DFT results

Ti$_3$Sb(210) slab [#223]
functional: r2SCAN meta-GGA
E$_{surf}$: 1.60 J m⁻²

CuAmO$_2$ [#194]
functional: r²SCAN+U
cell volume per atom: 16.8 Å^3/atom

MgHgSi$_2$P$_4$ [#82], carriers: both
functional: PBEsol, with HSE06's band energies
electron mobility along the highest-mobility axis (full matrix elements): 470 cm2/V·s
μ$_n$ in the basal plane of a hexagonal, trigonal or tetragonal structure: 460 cm2/V·s
electron mobility along the c axis of a tetragonal, trigonal or hexagonal crystal: 230 cm2/V·s
electron mobility weighted by the density-of-states effective mass to the power 3/2: 170 cm2/V·s
electron transport relaxation time τ$_e$: 89 fs
absolute value of the Seebeck coefficient S at n = 10¹⁸ cm⁻³ (n-type, same model): 370 μV/K

Y$_2$NiS [#63]
functional: r2SCAN meta-GGA
density: 5.34 g/cm³
decomposition energy ΔE$_d$ (compound minus competing phases): 9 meV atom⁻¹
cohesive energy E$_c$: 5.28 eV/atom
N(E$_F$): 0.66 per eV per atom

In$_2$Si$_2$O$_7$ [#92]
functional: DD-RSH-CAM with spin-orbit coupling
calculated energy gap: 6.37 eV

Pa$_3$Tc$_2$RhSn$_3$ [#189]
functional: r2SCAN meta-GGA
net magnetic moment μ: 0.00 Bohr magnetons per atom

HgTiS$_2$ [#194]
functional: r²SCAN, from the Fermi surface
average plasma frequency: 1.87 eV

HfO$_2$ [#87]
functional: PBE0
calculated smallest direct gap: 7.04 eV
density: 6.88 g/cm³
decomposition energy ΔE$_d$ (compound minus competing phases): 218 meV atom⁻¹
experiment: HfO2 (phase not stated): smallest direct gap 5.9 eV, density 10.2 g/cm³